DFT results

ordered AlP₀.₅As₀.₅ (space group R3̄m) by SCAN+rVV10 -> cell volume per atom 22.2 Å^3/atom
Ge₂Ga₂S₅ (space group P3̄m1) by LDA (remark: doubtful: it includes the strain energy of another functional's geometry) -> E_f -0.53 eV per atom
Pb₄CdS₅ (space group I4/mmm), constrained to the CdPb₄Se₅ lattice by r2SCAN -> orientationally averaged effective hole mass (harmonic average) 0.310 m₀
ZnSbAs (space group P3m1), under biaxial strain of -4.5% in the (0001) plane by r2SCAN -> length of lattice vector a 3.701 angstrom, lattice constant c 5.193 angstrom, density 7.063 g/cc, average nearest-neighbor distance 2.665 angstrom, minimum first-shell coordination distance d_min of Sb 2.789 angstrom, maximum distance from Sb to its first-shell neighbors 2.870 angstrom
FeSi2 (space group Cmce), -3% biaxial strain in the (100) plane by GLLB-SC (remark: doubtful) -> electron effective mass m* 4.07 m₀
NbNaCs₂OF₅ (space group I4mm) by r2SCAN -> length of lattice vector a 6.312 angstrom, lattice constant c 8.730 angstrom, density 4.705 g/cc, average nearest-neighbor distance 2.262 angstrom, minimum first-shell coordination distance d_min of O 1.776 angstrom, maximum distance from O to its first-shell neighbors 1.776 angstrom
AuNaSr₂O₄ (space group P4/mmm) by PBEsol (remark: doubtful: two programs disagree under PBEsol) -> orientationally averaged effective hole mass (harmonic average) 1.268 m₀
Ca3Ni2O6 (space group R-3c) by r2SCAN -> net magnetization 0.18 μ_B/atom
Al₆PtCoRu₄ (space group P4/mmm), under biaxial strain of +0.5% in the (001) plane by r2SCAN -> length of lattice vector a 2.998 angstrom, lattice constant c 17.62 angstrom, density 8.600 g/cc, average nearest-neighbor distance 2.555 angstrom, minimum first-shell coordination distance d_min of Pt 2.669 angstrom, maximum distance from Pt to its first-shell neighbors 2.998 angstrom
PuGe₂ (space group P6/mmm) by LDA (remark: not the ground state) -> near-Fermi-level density of states (DOS, window half-width ≈ 0.2 eV) 2.406 states/eV per atom, Fermi velocity averaged over the Fermi surface 1.217 10⁵ m/s, spin polarisation of the electronic states near the Fermi level 77.79 %, largest on-site spin moment 4.943 μ_B
BiInK₂I₆ (space group R3) by r2SCAN -> cell volume per atom 47.4 Å^3/atom
Mn₂VZrHf₂Si₄ (space group Cm) by PBEsol (remark: doubtful: the average over energy may be far from the value at the Fermi level itself, and can even change the other way) -> near-Fermi-level density of states (DOS, window half-width ≈ 0.2 eV) 0.730 states/eV per atom
Al₃Fe₅ (space group Im3̄m) by LDA -> near-Fermi-level density of states (DOS, window half-width ≈ 0.2 eV) 0.927 states/eV per atom, spin polarisation of the electronic states near the Fermi level -39.83 %, largest on-site spin moment 2.062 μ_B, MAE per atom (> 0 for easy axis) 0.000 meV/atom, MAE density (easy axis if positive) 0.000 MJ/m³, orbital moment m_orb of the most strongly magnetic element 0.030 μ_B
W2MoSe3STe2 (space group P1), P1 order with 46% unlike pairs by M06-SX (remark: doubtful: it includes the strain energy of another functional's geometry) -> E_rel (reference: Cm ordering, 42% unlike pairs) 5.212 meV/atom
RuZr₆Si₂ (space group P6̄2m) by PBEsol -> near-Fermi-level density of states (DOS, window half-width ≈ 0.2 eV) 1.054 states/eV per atom, G_VRH 50.83 GPa, Hill-averaged Young's modulus 135.3 GPa, elastic constant C11 208.9 GPa, elastic constant C12 78.59 GPa, elastic constant C13 119.0 GPa
GaCd₂LiTe₄ (space group I4̄) by PBEsol -> electron effective mass m* 0.11 m₀
CoRh₅ (space group P3̄m1), under biaxial strain of +0.5% in the (0001) plane by PBEsol -> near-Fermi-level density of states (DOS, window half-width ≈ 0.2 eV) 1.295 states/eV per atom, spin polarisation of the electronic states near the Fermi level -7.19 %, largest on-site spin moment 1.686 μ_B, MAE density (easy axis if positive) 0.231 MJ/m³, orbital moment m_orb of the most strongly magnetic element 0.098 μ_B, total energy per atom referenced to zero strain 1.145 meV/atom
CdZn₅GeO₈ (space group Immm) by HSE06 -> density 6.521 g/cc, average nearest-neighbor distance 2.036 angstrom, length of lattice vector a 6.032 angstrom, lattice constant b 6.228 angstrom, lattice constant c 8.676 angstrom, ⟨d⟩ from the Ge site to its 6 NNs 1.910 angstrom
AgLi₅O₄ (space group C2/m) by HSE06 -> onset of the high-absorption region (α ≥ 10/μm) 3.547 eV, reflectance at 589 nm 12.64 %, RI at 589 nm 2.104, Im(ñ) at 589 nm 0.000, RI at 193 nm 1.250, Im(ñ) at 193 nm 0.564
Ta3HfO8 (space group Cmmm) by r2SCAN -> cell volume per atom 10.4 Å^3/atom
Al₃Ga₄As₇ (space group P1) by GFN1-xTB (tight binding) -> bulk modulus B_0 61 GPa
Zn₆CdSe₇ (space group R3m) by PET-OMat-S (machine-learned potential) -> E_f -0.69 eV per atom
ordered In₀.₅Al₀.₅P (space group P3m1) by GFN1-xTB (tight binding) -> cell volume per atom 23.9 Å^3/atom
Zr8Cu2GaPd (space group P422) by rMS-RPBEl (remark: doubtful: it includes the strain energy of another functional's geometry) -> E_f -0.31 eV per atom
ordered In₀.₅Ga₀.₅Al₄As₂Bi₃ (space group Pm), constrained to the InGaAl₈As₄Sb₆ lattice by r2SCAN -> calculated electronic band gap 0.00 eV
Sr₆N₂BiP (space group Fm3̄m) by PBEsol -> cell volume per atom 26.5 Å^3/atom
Ta4ZnGaC2 (space group P-6m2) by PBEsol -> cell volume per atom 14.1 Å^3/atom
MoZrSi₂C₄ (space group P3m1) by MACE-MPA-0 (machine-learned potential) (remark: doubtful: it relaxed to a cell whose proportions differ from the given one's by over 8%) -> G_VRH 64.77 GPa, Hill-averaged Young's modulus 173.1 GPa, elastic constant C11 268.5 GPa, elastic constant C12 124.1 GPa, elastic constant C13 123.3 GPa, elastic constant C33 313.8 GPa
ordered Sn₀.₀₆₂₅Ge₀.₁₂₅Si₀.₈₁₂₅ (space group P4̄2m) by MACE-MPA-0 (machine-learned potential) (remark: without LO-TO splitting) -> highest Γ-point phonon frequency 407 cm^-1
Sc2CrCu9 (space group P4/mmm), on the lattice of Sc2CrNi9 by PBEsol+SOC -> net magnetization 0.35 μ_B/atom
AlCoMn (space group I4mm) by HSE06 (remark: doubtful) -> cell volume per atom 13.4 Å^3/atom
SnNbHf₂S₈ (space group P2/m), uniaxial [001] strain of +2% by r²SCAN+D3(BJ) -> near-Fermi-level density of states (DOS, window half-width ≈ 0.4 eV) 0.262 states/eV per atom, total energy per atom referenced to zero strain 3.374 meV/atom, σ_uniaxial (tensile > 0) 2.485 GPa